crystal & system & theory & remark & nuclear quadrupole interaction constant C_Q(¹¹⁵In) [MHz] & electric-field-gradient (EFG) asymmetry η \\
\hline
low-density amorphous structure of InGaZnO4 at 5.24 grams per cubic centimetre & In atom (with a share of the trapped electrons; neighbours O at 2.08, 2.21 and 2.25 Å; nearest metal Zn at 2.66 Å; 2.96 Å from the defect) at interstitial H (charge -1; as a hydroxyl; nearest metals Ga at 2.5 Å, In at 2.6 Å, In at 2.9 Å, Ga at 2.9 Å and In at 3.0 Å) & HSE06 on r2SCAN geometries & such values missed their lab check, which had only other elements; a learned potential made the glass; metals trap two of the electrons, and in HSE06 such forms are almost never as stable as charge +1; includes a lasting rearrangement of the glass & -457 & 0.24 \\